Calculated properties

CH3F [P21/c] by LDA (remark: doubtful) -> hole conductivity effective mass (directional harmonic mean) 2.759 m_0
In2BN3 [P3m1] by GGA-PBEsol (remark: doubtful: the gap is so narrow that the bands may be inverted) -> hole conductivity effective mass (directional harmonic mean) 0.156 m_0
C6H7NSe3 [P21/m] by r²SCAN (remark: doubtful) -> hole conductivity effective mass (directional harmonic mean) 1.292 m_0
urea phase IV (CH4N2O) by optB88-vdW -> hole conductivity effective mass (directional harmonic mean) 2.938 m_0
Lu1 Mo1 N3 [Ama2] by GGA-PBEsol -> hole conductivity effective mass (directional harmonic mean) 0.776 m_0, median of the optical transition energies 4.525 eV
Al3 As4 Ga4 Sb3 [Imm2] by BLYP+D3(BJ) -> hole conductivity effective mass (directional harmonic mean) 0.096 m_0
Ag1 Cu1 Ga2 O4 [P-6m2] by r²SCAN (remark: doubtful) -> hole conductivity effective mass (directional harmonic mean) 4.772 m_0
Cs1 F6 In2 K1 [R3], +0.8% isotropic strain within the (10-10) plane by LDA (remark: doubtful) -> hole conductivity effective mass (directional harmonic mean) 1.676 m_0
corundum-type Mg4Ta2O9, pressure: 12 GPa by GGA-PBEsol (remark: doubtful) -> hole conductivity effective mass (directional harmonic mean) 1.249 m_0
Al1 O3 Sn1 [P-31m] by vdW-DF3-opt1 -> hole conductivity effective mass (directional harmonic mean) 0.495 m_0
Ba1 Li2 O4 Sn1 [I-42m] by LDA (remark: doubtful) -> hole conductivity effective mass (directional harmonic mean) 1.308 m_0
Ga1 La1 Se2 [Cm] by optB88-vdW -> hole conductivity effective mass (directional harmonic mean) 0.295 m_0
1T-HfSe2 [P-3m1], -1.5% uniaxial deformation along [0001] by rev-vdW-DF2 (remark: doubtful: the gap is so narrow that the bands may be inverted) -> hole conductivity effective mass (directional harmonic mean) 0.387 m_0
Sb4 Se7 Si1 [P-3m1] by BEEF-vdW -> hole conductivity effective mass (directional harmonic mean) 0.674 m_0, isotropic shear modulus μ (Hill approximation) 12.39 GPa, Young's modulus (Voigt–Reuss–Hill average) 30.07 GPa, elastic stiffness c11 73.13 GPa, elastic stiffness c12 17.84 GPa
O6 P4 S1 [P21/c], pressure: 2 GPa by PBEsol+D3(BJ) -> hole conductivity effective mass (directional harmonic mean) 0.743 m_0
Cl2 H1 K1 [R-3m] by rev-vdW-DF2 (remark: doubtful) -> hole conductivity effective mass (directional harmonic mean) 1.899 m_0
C4H10N4O2 [P21/c] by r²SCAN+D3(BJ) (remark: doubtful) -> hole conductivity effective mass (directional harmonic mean) 5.311 m_0
Bi1 Nb1 O4 [Cmc21], +1% uniaxial deformation along [010] by r²SCAN -> hole conductivity effective mass (directional harmonic mean) 1.477 m_0, total energy per atom referenced to zero strain 0.323 meV per atom, uniaxial stress (tension positive) 1.113 GPa
C28H30O2S2 [P-1], at 1.5 GPa by vdW-DF2 -> hole conductivity effective mass (directional harmonic mean) 1.846 m_0
Hg1 Mg2 S4 Zn1 [I-42m], [100], [001] shear strain component = +2.25% by GLLB-SC -> hole conductivity effective mass (directional harmonic mean) 0.563 m_0
SnSi5 [P2/c] by optB88-vdW -> hole conductivity effective mass (directional harmonic mean) 0.190 m_0
Li6PO5Br [F-43m], +1.5% biaxial strain in the (001) plane, other dimensions held by HSE (remark: doubtful) -> hole conductivity effective mass (directional harmonic mean) 2.588 m_0
C2 Hg1 N2 Se2 [C2/m], pressure: 0.5 GPa by r²SCAN+D3(BJ) -> hole conductivity effective mass (directional harmonic mean) 0.927 m_0
In2 Mg1 Se2 Te2 [C2] by GGA-PBEsol -> hole conductivity effective mass (directional harmonic mean) 0.219 m_0, isotropic shear modulus μ (Hill approximation) 13.79 GPa, Young's modulus (Voigt–Reuss–Hill average) 35.35 GPa, Poisson's ratio (Hill) 0.282, polycrystalline longitudinal sound velocity 2.998 km/s
ordered In0.75Ga0.25Se [R3m] by r²SCAN+D3(BJ) -> hole conductivity effective mass (directional harmonic mean) 0.234 m_0
Ge1 O4 Ti1 [P21/c] by r²SCAN -> hole conductivity effective mass (directional harmonic mean) 1.650 m_0
Li2KICl2 [I-42m] by HSE (remark: doubtful) -> hole conductivity effective mass (directional harmonic mean) 2.244 m_0
Cd1 O4 Sc2 [Fd-3m], pressure: 4 GPa by GGA-PBEsol -> hole conductivity effective mass (directional harmonic mean) 0.861 m_0
Ge1 Hf2 O8 Si1 [P-4m2], biaxially strained by +1.5% in the (001) plane, cell otherwise fixed by LDA -> hole conductivity effective mass (directional harmonic mean) 3.402 m_0
Ca1 O3 Pd1 [P63mc], fixed CaNiO3 cell by r²SCAN (remark: doubtful) -> hole conductivity effective mass (directional harmonic mean) 2.250 m_0
Al1 Ba2 Br1 O3 [P4/nmm] by optB88-vdW -> hole conductivity effective mass (directional harmonic mean) 1.532 m_0
C9H4IN3S2 [P21/c] by LDA -> hole conductivity effective mass (directional harmonic mean) 7.930 m_0